Computed values

Formula & Symmetry & Theory & abs. cross section per particle volume (small sphere in water, 400–700 nm) [μm²/μm³] & abs. cross section per particle volume (small sphere in water, 700–1350 nm) [μm²/μm³] \\
\hline
CoNiPd$_{2}$As$_{2}$ & Ibam, No. 72 & r2SCAN meta-GGA & 15 & 6.2 \\
HfZrCSb & P$\bar{3}$m1, No. 164 & r2SCAN meta-GGA & 17 & 5.6 \\
La$_{2}$Pd$_{2}$Pt$_{6}$P & Amm2, No. 38 & r2SCAN meta-GGA & 15 & 4.2 \\
Pd$_{3}$Ag$_{3}$Au$_{2}$ & Pmmm, No. 47 & r2SCAN meta-GGA & 22 & 5.9 \\
Ba$_{4}$Ag$_{2}$Au$_{5}$ & P2/m, No. 10 & r2SCAN meta-GGA & 26 & 9.6 \\
BaAg8As4 & I4/m & r2SCAN meta-GGA & 14 & 7.5 \\
Ca$_{5}$Au$_{6}$In & Immm, No. 71 & r2SCAN meta-GGA & 31 & 4.0 \\
Y8As3PS4 & R-3m & r2SCAN meta-GGA & 8.7 & 31 \\
Ti$_{2}$SbN & P6$_{3}$/mmc, No. 194 & r2SCAN meta-GGA & 17 & 4.6 \\
ZrTi$_{4}$Ni & P4/mmm, No. 123 & r2SCAN meta-GGA & 15 & 3.8 \\
Nb$_{12}$Sn$_{3}$Te & Pmmm, No. 47 & r2SCAN meta-GGA & 10 & 3.8 \\
CaMg$_{2}$Cu$_{9}$ & R$\bar{3}$m, No. 166 & r2SCAN meta-GGA & 23 & 1.8 \\
YZn$_{4}$Si$_{2}$ & Cmmm, No. 65 & r2SCAN meta-GGA & 12 & 3.7 \\
V$_{3}$Cr$_{2}$Mn & P4/mmm, No. 123 & r2SCAN meta-GGA & 7.1 & 5.8 \\
PdPt3Ag2 & P-3m1 & r2SCAN meta-GGA & 18 & 3.2 \\
Sc$_{3}$HfZr$_{4}$ & Pmm2, No. 25 & r2SCAN meta-GGA & 14 & 5.6 \\
ScZrS2 & R3m & r2SCAN meta-GGA & 31 & 5.6 \\
YHfCo$_{2}$ & P4/mmm, No. 123 & r2SCAN meta-GGA & 12 & 8.2 \\
V2MnIr & F-43m & r2SCAN meta-GGA & 7.6 & 2.6 \\
CaRu$_{2}$Ga$_{3}$ & Cmcm, No. 63 & r2SCAN meta-GGA & 28 & 6.4 \\
HfRuRh$_{2}$B & P4/mmm, No. 123 & r2SCAN meta-GGA & 7.2 & 3.8 \\
BiP5 & P21/m & r2SCAN meta-GGA & 8.6 & 1.5 \\
GdMn$_{4}$Al$_{8}$ & I4/mmm, No. 139 & r2SCAN meta-GGA & 15 & 5.6 \\
CaAgO$_{2}$ & C2/m, No. 12 & r2SCAN meta-GGA & 34 & 5.3 \\